adsorbed HBr on hydroxylated bixbyite-type In2O3(111), 3.4 bridging OH/nm² (coverage 0.56 per nm², reacted: split into Br (on In) and H (on O), 1 Br-H bond opened) was studied in ωB97M-V//r2SCAN+rVV10 (remark: not checked against measurements; other products may be lower), where its reaction energy for chemisorption from the gas, with reaction at the surface (negative = exothermic) equals -2.21 eV.